Computed values

Ni_Rh in RhAl(110) (Al/Rh-terminated, site depth 0.2 Å) by RPBE on rescaled rev-vdW-DF2 geometries (remark: the same calculation in rev-vdW-DF2 missed its lab check on pure metals) -> substitution energy (Ni taken from ferromagnetic solid Ni, Rh returned to solid Rh) 0.81 eV, segregation energy (from the like site 4.3 Å deep, negative if this site is favored) -0.28 eV
substitutional Mo at the Ta site 4.2 Å below the Si-terminated TaSi2(10-12) surface by r2SCAN+rVV10 on rescaled rev-vdW-DF2 geometries (remark: the same calculation in rev-vdW-DF2 missed its lab check on pure metals) -> substitution energy (Mo taken from solid Mo, Ta returned to solid Ta) 0.20 eV
Ag in place of one Ir atom 2.2 Å below the stepped Ir(211) surface by BEEF-vdW on rescaled rev-vdW-DF2 geometries (remark: the same calculation in rev-vdW-DF2 missed its lab check on pure metals) -> substitution energy (Ag taken from solid Ag, Ir returned to solid Ir) 1.31 eV, segregation energy (from the like site 4.6 Å deep, negative if this site is favored) -0.34 eV
Rh(111) with one Rh atom 2.2 Å below the surface replaced by C, C moves off-site on relaxation by RPBE on rescaled rev-vdW-DF2 geometries (remark: the same calculation in rev-vdW-DF2 missed its lab check on pure metals) -> substitution energy (C taken from gaseous CH4 minus 2 H2, Rh returned to solid Rh) 3.09 eV, segregation energy (from the like site 4.3 Å deep, negative if this site is favored) -0.64 eV
Al(111) with one Al atom 4.7 Å below the surface replaced by Pt by RPBE on rescaled rev-vdW-DF2 geometries (remark: the same calculation in rev-vdW-DF2 missed its lab check on pure metals; run without spin, though it may be magnetic) -> substitution energy (Pt taken from solid Pt, Al returned to solid Al) -1.83 eV
Sn_Co in CoAl(110) (Al/Co-terminated, site depth 2.1 Å) by rev-vdW-DF2 (remark: this method missed its lab check on pure metals; metastable, as a structure with a displaced host atom lies over 1 eV lower) -> substitution energy (Sn taken from solid α-Sn, Co returned to ferromagnetic solid Co) 2.71 eV, segregation energy (from the like site 4.1 Å deep, negative if this site is favored) -1.28 eV
substitutional Ir at the Ti site 4.7 Å below the Si-terminated C54-TiSi2(111) surface, crystal axes a, b, c in order of increasing length by rev-vdW-DF2 (remark: this method missed its lab check on pure metals; the clean surface is partly reconstructed) -> substitution energy (Ir taken from solid Ir, Ti returned to solid Ti) 1.02 eV
N_Si in WSi2(112) (tetragonal phase, Si termination, depth 4.4 Å), N moves off-site on relaxation by r2SCAN+rVV10 on rescaled rev-vdW-DF2 geometries (remark: the same calculation in rev-vdW-DF2 missed its lab check on pure metals) -> substitution energy (N taken from gaseous NH3 minus 3/2 H2, Si returned to solid Si) 4.30 eV
Ni/Si-terminated NiSi(111) slab with Pt substituted for one of its top-layer Si atoms, off-site relaxation of Pt, indices for a cell with b < a < c by BEEF-vdW on rescaled rev-vdW-DF2 geometries (remark: the same calculation in rev-vdW-DF2 missed its lab check on pure metals; a host atom moved far off its site; metastable, as a structure with a displaced host atom lies lower) -> substitution energy (Pt taken from solid Pt, Si returned to solid Si) 0.35 eV, segregation energy (from the like site 4.9 Å deep, negative if this site is favored) -0.87 eV
Br_Si defect 2.6 Å beneath the Si-terminated MnP-type RhSi(011) surface, unit cell with b < a < c by r2SCAN+rVV10 on rescaled rev-vdW-DF2 geometries (remark: the same calculation in rev-vdW-DF2 missed its lab check on pure metals) -> substitution energy (Br taken from gaseous HBr minus ½ H2, Si returned to solid Si) 4.15 eV
Ru(10-11) with one Ru atom 4.4 Å below the surface replaced by C, C moves off-site on relaxation by rev-vdW-DF2 (remark: this method missed its lab check on pure metals) -> substitution energy (C taken from gaseous CH4 minus 2 H2, Ru returned to solid Ru) 4.54 eV
substitutional Zn atom in the top layer of W(100) by r2SCAN+rVV10 on rescaled rev-vdW-DF2 geometries (remark: the same calculation in rev-vdW-DF2 missed its lab check on pure metals; a whole plane shifted sideways, so it may depend on the slab's size) -> substitution energy (Zn taken from solid Zn, W returned to solid W) -0.81 eV, segregation energy (from the like site 4.6 Å deep, negative if this site is favored) -2.27 eV